DFT results

Q: What does DFT-r2SCAN give for a Ga atom (bonded to 4 O; 3.98 Å from the defect) at interstitial H (charge -1; as a hydroxyl; nearest metals Zn at 2.3 Å, Ga at 2.3 Å, Ga at 2.4 Å, Ga at 2.7 Å and Ga at 3.0 Å) in a-GaZnO (Ga:Zn = 5:1) (remark: not checked against measurements; a learned potential made the glass; metals trap two of the electrons; includes a lasting rearrangement of the glass; without the cell's charged background, about 0.2 eV higher per unit of positive charge; with the core hole its sign may differ)?
A: The initial-state gallium 1s core-electron binding energy minus its mean value in the film without defects is 0.22 eV and the ΔEB(Ga 1s, initial state) with respect to the same site in the defect-free cell is 0.16 eV.